thermal ALD of NiSi on Ni/Si-terminated NiSi(111) from Ni(EtCp)2, then SiH4, doses: 10 Pa for 2 s then 100 Pa for 10 s, with 5 s purges
functional: a mean-field microkinetic model on rev-vdW-DF2 (worse than guessing on published processes)
remark: this model missed its lab check; growth from the precursor alone may be false; the model has no sink for the precursor's carbon, so any that stays limits growth; self-limited growth, off the film's composition, with solid C favoured; not yet steady
net Ni loading per cycle at T = 300 °C: 2.6 atoms/nm²
net Si loading per cycle at T = 300 °C: 5.3 atoms/nm²